beta-silicon nitride in No. 176, As atom occupying a N lattice site, neutral off-center As on the N 6h site, 1×10²⁰ defects/cm³, directionally averaged
functional: PBEsol (partly with r²SCAN force constants) + T-matrix and Boltzmann transport
remark: the same calculation in r2SCAN missed its lab check; may not be converged in the phonon mesh; this method makes the pure crystal's conductivity far too high
lattice thermal conductivity κL at 300 K in the mass-only approximation for defect scattering: 84.0 W m-1 K-1
κL (300 K, defect IFC perturbation only): 87.0 W m-1 K-1

amorphous ternary oxide containing gallium and zinc in a mole ratio of 2 to 1, Zn atom (neighbours O at 1.90, 1.90 and 1.95 Å; nearest metal Zn at 2.99 Å; 2.35 Å from the defect) at an O vacancy (charge +1; the missing O was bonded to 2 Ga and 1 Zn; nearest metals Ga at 1.8 Å, Zn at 2.4 Å, Ga at 3.0 Å, Ga at 3.1 Å and Ga at 3.2 Å)
functional: r2SCAN meta-GGA
remark: not checked against measurements; a learned potential made the glass; the isotropic part lacks core polarization; this form is never the stable one in HSE06
isotropic part of the ⁶⁷Zn hyperfine interaction: 6.7 MHz
principal ⁶⁷Zn hyperfine coupling constant of smallest magnitude: 5.2 MHz
⁶⁷Zn hyperfine tensor eigenvalue of second-largest magnitude: 6.0 MHz
largest-magnitude principal value of the ⁶⁷Zn hyperfine tensor: 8.9 MHz

CCHCHC_ad → 2 CHC_ad on Ru(10-15)
functional: r²SCAN+rVV10//rev-vdW-DF2
remark: not checked against measurements
reaction energy E_rxn, non-interacting separate adsorbates: -0.63 eV

amorphous Al2O3 with 7.2×10¹⁴ OH/cm², reaction SiCl4 → SiCl3* + Cl*, 1.11 nm² of surface per supercell
functional: optB88-vdW//r²SCAN+rVV10
remark: not checked against measurements; a product has no bond to the surface, and might desorb; one patch of a glass that a learned potential made; other bonds change too; the slab has a lower form
energy of the adsorbed products relative to the separated reactants, with surface annealing: -1.09 eV

gaseous GaClI2⁻, doublet, anion of: chlorodiiodogallium
functional: ωB97X-D3(BJ)
zero-point energy: 0.061 eV

amorphous InGaZnO_x (In/Ga/Zn molar ratio 1/1/2), O atom (bonded to 1 Ga and 3 Zn; 3.39 Å from the defect) at an O vacancy holding one H (charge -1; as H on metal; the missing O was bonded to 1 In and 2 Zn; nearest metals Zn at 1.9 Å, Zn at 2.3 Å, Zn at 2.9 Å, In at 2.9 Å and Zn at 3.3 Å)
functional: r2SCAN meta-GGA
remark: such values missed their lab check; a learned potential made the glass; it may ionize in a larger cell; metals trap two of the electrons, and in HSE06 such forms are almost never as stable as charge +1; includes a lasting rearrangement of the glass
¹⁷O quadrupolar coupling constant C_Q: 3.39 MHz
ηQ: 0.78

antipolar orthorhombic (Pbca) Hf0.5Zr0.5O2 doped with 6.25 cat.% Ti, lattice-matched to the polar phase's (111) plane under +3% biaxial strain, own minimum-energy orientation, cation disorder from a single Hf15Zr15Ti2O64 SQS
functional: DFT (PBEsol)
remark: not checked against measurements
short lattice constant of the pseudocubic cell: 5.062 Å
length of the middle pseudocubic axis: 5.101 Å
largest of the three pseudocubic cell lengths: 5.287 Å

layered hexagonal (held flat) GaN with In on 33.3% of the cation sites, clamped to the wurtzite phase's (0001) plane at -1% biaxial strain, one quasi-random Ga32In16N48 cell
functional: HSE06 on r²SCAN+rVV10 geometries
remark: this method missed its lab check
calculated band gap (counting any defect levels): 2.47 eV

clean (001) surface of C54-type TiSi2, trimethoxy(propyl)silane adsorbed, 1.57 nm² of surface per supercell
functional: RPBE//r²SCAN+rVV10
remark: not checked against measurements; a lower, reacted state exists; includes a rearrangement of the surface; the slab has a lower form
adsorption energy of the intact molecule, negative when bound: 0.22 eV

niobium indium carbide MAX phase, r2SCAN-relaxed structure
functional: r²SCAN with spin–orbit coupling + Boltzmann transport with a constant relaxation time
remark: the same calculation in r2SCAN missed its lab check on Hall coefficients for a constant mean free path
ordinary RH (B ∥ a, B → 0, 295 K): -4.00 ×10⁻¹⁰ m³/C
low-field ordinary RH (295 K, H ∥ c): 0.182 ×10⁻¹⁰ m³/C
orientationally averaged weak-field ordinary Hall coefficient at 295 K: -2.60 ×10⁻¹⁰ m³/C

4H-SiC in P63mc, P on C's site next to a vacancy of Si, on the hexagonal site of Si and the quasi-cubic site of C, net spin 1 μB at charge 0 and 0 μB at charge -1
functional: HSE06 hybrid DFT
remark: the same atoms are lower as another defect; the spin is unsure; it has rearranged away from the named sites; one charge would lose its carrier to a band; such values missed their lab check
relaxation energy in charge state 0, from the equilibrium geometry of charge state -1: 1.97 eV

SiFI_ad → SiF_ad + I_ad on RhSi(011) (MnP-type, Si-terminated, axes b < a < c)
functional: r²SCAN+rVV10//rev-vdW-DF2
remark: not checked against measurements
reaction energy E_rxn, non-interacting separate adsorbates: 0.13 eV

the gas-phase dissociative ionization e⁻ + InCl(NH2) → InCl + NH2⁺ + 2 e⁻
functional: CCSD(T)//ωB97X-D3(BJ)
remark: not checked against measurements
thermochemical threshold at 0 K: 12.01 eV

reaction SiI* → I* + Si* on Ni/Si-terminated NiSi(010) (axes b < a < c)
functional: r²SCAN+rVV10//rev-vdW-DF2
remark: not checked against measurements
reaction energy E_rxn, non-interacting separate adsorbates: -0.25 eV

a-SiO2 surface at a coverage of 4.1 OH/nm², band of the Si-O stretch of OH bonded to Si (the 2nd highest in wavenumber of 3 such; one mode per cell) at the reacting site after the step O-SiHCl2* + H2O → O-SiHCl(OH)* + HCl (earlier: SiHCl3 binds at O-H and loses Cl as HCl), computational cell 1.5 nm² in area
functional: rev-vdW-DF2
remark: such values missed their lab check in r2SCAN+rVV10; one small patch, and a learned potential made the glass; the product may have lower forms
band position (harmonic approximation): 959 cm⁻¹

Si(100)-(2×1), with one H on each dimer atom, reaction Si3H8 → SiH(SiH3)2* + H* (opening one of the surface's Si-Si bonds), 1.18 nm² cell
functional: rev-vdW-DF2//r²SCAN+rVV10
remark: r2SCAN+rVV10 missed its lab check on barriers
ETS − EIS, with the adsorbed state as initial state (IS): 2.15 eV
transition-state level, with the zero of energy at the separated reactants: 1.70 eV

pseudomorphic Ti/W(100)
functional: r²SCAN+rVV10
biaxial misfit strain relative to bcc (100) at equal atomic volume (tensile positive): -2.7 %

SiClF2* → SiF2* + Cl* on Co/Si-terminated CoSi(100)
functional: optB88-vdW//rev-vdW-DF2
remark: not checked against measurements
reaction energy E_rxn, non-interacting separate adsorbates: 0.22 eV

elementary step CCCHCO* + * → CHCC* + CO* on Co(0001)
functional: harmonic transition-state theory on r²SCAN+rVV10//rev-vdW-DF2
remark: the same calculation in rev-vdW-DF2 missed its lab check on barriers; its magnetic state may differ from rev-vdW-DF2's
lg(k_fwd/s⁻¹) at 200 °C: 8.7
lg(k_fwd/s⁻¹) at 300 °C: 9.6
lg(k_fwd/s⁻¹) at 400 °C: 10.2

IrI3* -> IrI2* + I* on IrSi(011) with Si termination, in the b < a < c setting
functional: rev-vdW-DF2
remark: this method puts whole depositions too far uphill
reaction energy E_rxn, non-interacting separate adsorbates: -0.44 eV

amorphous HfO2 with 6.7 OH per nm², reaction C5H13O3Si* + H2O → C5H14O3Si + OH* at a full inhibitor layer of trimethoxy(propyl)silane (bound by Si(nPr)(OMe)3 + H* → SiC5H13O2* + CH4O; 2.5 per nm²), 1.19 nm² cell
functional: ωB97M-V//r²SCAN+rVV10
remark: r2SCAN+rVV10 missed its lab check on layers' densities and losses; one patch of a glass that a learned potential made
ETS − EIS, with the adsorbed state as initial state (IS): 0.98 eV
transition-state level, with the zero of energy at the separated reactants: 0.27 eV
ΔE, separated reactants → adsorbed products: 0.02 eV
reaction energy from the separated reactants to the separated products: 1.02 eV
energy cost of desorbing the volatile by-product: 1.01 eV

Sc-doped wurtzite AlN with Sc on 33.3% of cation sites, (0001) thin film, in-plane biaxial strain -2%, one Al32Sc16N48 quasirandom supercell, homogeneous ferroelectric switching along the path through the planar h-BN-like configuration
functional: r2SCAN meta-GGA
Ps along c (ΔP/2): 123.6 μC cm⁻²

gas-phase dissociation SiCl2(OEt) → SiCl(OEt) + Cl
functional: r²SCAN-D4//ωB97X-D3(BJ)
remark: not checked against measurements
bond dissociation energy D_0: 3.00 eV

polar dissociation of an isolated CoOBr2 molecule by electron impact to isomerized CoOBr⁺ and Br⁻
functional: B2GP-PLYP-D3(BJ)//ωB97X-D3(BJ)
remark: not checked against measurements
thermochemical threshold at 0 K: 7.71 eV

amorphous Ga2O3, Ga atom (with a share of the trapped electrons; neighbours O at 1.88, 1.97 and 1.99 Å; nearest metal Ga at 2.67 Å; 1.55 Å from the defect) at an O vacancy (charge 0; the missing O was bonded to 3 Ga; nearest metals Ga at 1.5 Å, Ga at 1.6 Å, Ga at 2.2 Å, Ga at 3.4 Å and Ga at 3.5 Å)
functional: HSE06 on r²SCAN geometries
remark: such values missed their lab check; a learned potential made the glass
⁷¹Ga quadrupolar coupling constant C_Q: -27.6 MHz
ηQ: 0.36

clean Pt(111), one impact of a neutral 6.8 eV Xe atom, incident angle 45° (0° = normal), undeflected path 1.09 Å from one Pt and 1.00 Å from a second, both in the topmost layer, sample at 0 K, frame with the highest force on the projectile
functional: r²SCAN molecular dynamics
remark: one trajectory, not a mean
force felt by the impacting particle: 12.8 eV/Å
rNN(projectile–Pt): 2.14 Å
projectile depth coordinate measured from the host's highest atom (positive into the solid): -1.94 Å
E_kin of the projectile: 2.99 eV

bare MgO(100), reaction Mg(CF3COO)2* + 2 H* (on O) → Mg vacancy holding 2 H + Mg(CF3COO)2(g) at a top Mg atom (originally bonded to 5 O), 1.41 nm² cell
functional: RPBE//r²SCAN+rVV10
remark: not checked against measurements; a state may be metastable
energy cost of releasing the etch product from the surface into the gas phase: 1.07 eV

gaseous SnH3(SMe)⁺, doublet, cation of: trihydrido(methanethiolato)tin
functional: ωB97X-D3(BJ)
zero-point energy: 1.602 eV

amorphous In-Ga-Zn oxide (In:Ga:Zn = 2:1:1), Zn atom (bonded to 4 O; 3.08 Å from the defect) at an O vacancy (charge 0; the missing O was bonded to 2 In, 1 Ga and 1 Zn; nearest metals Ga at 1.7 Å, In at 2.0 Å, In at 2.2 Å, Zn at 2.2 Å and Zn at 3.1 Å)
functional: r2SCAN meta-GGA
remark: not checked against measurements; a learned potential made the glass; it may ionize in a larger cell; with the core hole its sign may differ
initial-state zinc 1s core-electron binding energy minus its mean value in the film without defects: 0.38 eV
initial-state Zn 1s core-level binding energy shift relative to the same atom in the defect-free structure: -0.01 eV

amorphous ternary oxide containing gallium and zinc in a mole ratio of 1 to 2, O atom (bonded to 4 Zn; 3.08 Å from the defect) at an O vacancy holding one H (charge +1; as H on metal; the missing O was bonded to 4 Zn; nearest metals Zn at 1.8 Å, Zn at 2.0 Å, Zn at 2.5 Å, Zn at 3.0 Å and Ga at 3.0 Å)
functional: LAK on r²SCAN geometries
remark: such values missed their lab check; a learned potential made the glass
¹⁷O quadrupolar coupling constant C_Q: -2.18 MHz

gas-phase reaction YPhCl2 → YCl2 + Ph
functional: a collision-limit estimate on PBE0-D3(BJ)
remark: not checked against measurements
upper limit of log10 k∞ (k∞ in s⁻¹) at 200 °C: -17.1
upper limit of log10 k∞ (k∞ in s⁻¹) at 300 °C: -10.9
upper limit of log10 k∞ (k∞ in s⁻¹) at 400 °C: -6.5

amorphous InGaZnO4, O atom (neighbours Ga at 1.95 Å (which has 3 O), Ga at 1.96 Å (5 O), In at 2.06 Å (4 O); 2.37 Å from the defect) at an O vacancy (charge 0; the missing O was bonded to 2 In, 1 Ga and 1 Zn; nearest metals Ga at 1.4 Å, In at 2.0 Å, Zn at 2.5 Å, In at 2.7 Å and Zn at 3.2 Å), 1 eV broadening, energy scale calibrated to ZnO's measured peak
functional: r²SCAN with half a core hole
remark: not checked against measurements; a learned potential made the glass
O K-edge σ_abs at peak 1 of 3: 0.87 Mb
O K-edge XAS intensity at the top of peak 2 of 3 (as a cross section): 1.11 Mb
photoabsorption cross-section σ at the 3rd of 3 O K-edge peaks: 0.68 Mb